Calculated properties

r²SCAN+rVV10 gives H2O adsorbed on a full inhibitor layer of acetylacetone (enol) (bound by Hacac → C5H7O2* + ½ H2; 2.7 per nm²) on clean W(110) (supercell area of 1.48 nm²) a shortest distance from the molecule's O to the surface's W of 2.28 Å, a shortest distance from the molecule's H to the surface's O of 1.82 Å, a maximum relative elongation of the molecule's O–H bonds on adsorption of 3 % and a net QTAIM (Bader) charge of the adsorbed species of -0.02 e.
r²SCAN+rVV10 gives acetylacetone (enol) adsorbed on amorphous WO3 with 4.1 OH/nm² (model of the native oxide on W) (supercell area of 1.46 nm²) (remark: one patch of a glass that a learned potential made) a shortest distance from the molecule's O to the surface's W of 2.27 Å, a shortest distance from the molecule's H to the surface's O of 2.26 Å and a net QTAIM (Bader) charge of the adsorbed species of 0.11 e.